Computed values

crystal	case	functional	remark	average F–In ICOHP of added F bonded to 2 In [eV]	mean F-In bond order (ICOBI) for added F bonded to 2 In
(111)-oriented bixbyite In₂O₃ with 0.6 oxygen atoms per nm² of its clean surface exchanged for fluorine at 2 F per O	1.78 nm² cell	r²SCAN+rVV10	from a provisional projection	-2.87	0.30